Calculated properties

| crystal | symmetry | case | theory | remark | result |
|---|---|---|---|---|---|
| heavily doped GaSb (F-43m) with 3.12% substitution of Ga by Si ([Si] = 5.5×10²⁰ cm⁻³) | - | non-SOC calculation, ordered array of charge-neutral dopants, undoped r2SCAN+rVV10 cell parameters | LAK on r2SCAN geometries | the same calculation in HSE06 missed its lab check; the sampled k-points may miss some valleys | absorption-edge upshift ΔE (undoped host + jellium, same electron concentration n) 0.494 eV; optical mass of the pristine host at the same free-electron density with compensating jellium 0.178 mₑ; intraband plasma frequency of the pure host at equal electron doping with a homogeneous neutralizing background 2.06 eV |
| RuSi | Pm-3m | Sc migration by the vacancy mechanism, on Ru's site, paired with a vacancy of Ru | r2SCAN meta-GGA | - | Q$_{Bader}$(Sc), lowest-energy state 1.42 e; magnetic moment of the scandium atom in the minimum-energy configuration 0 Bohr magnetons; ΔV$_{rel}$ (ground state) 3.0 Å³; d$_{min}$(Sc-Si) in the lowest-energy configuration 2.63 angstrom; d$_{min}$(Sc-Ru) in the lowest-energy configuration 2.85 angstrom |
| reactant complex for gas-phase abstraction from ReF$_6$ by SiCl$_3$ to give ReF$_5$ and SiCl$_3$F | - | S = 1 | ωB97X-D3(BJ) | - | entropy difference ΔS vs. free reactants (298 K, 1 bar) -119.9 J/(mol K); Hirshfeld partial charge summed over the first reactant's atoms 0.03 e; net spin population (α − β) on the first reactant moiety 1.02 |
| the gas-phase abstraction Mo((CH3)3CN)2Cl2 + SiH3 → Mo((CH3)3CN)2Cl + SiH3Cl | - | - | r2SCAN-D4//ωB97X-D3(BJ) | the same calculation in ωB97M-V missed its lab check on activation energies; the saddle lies below the separated products | activation enthalpy at 298 K relative to the separated reactants on the doublet surface -29.5 kJ mol⁻¹ |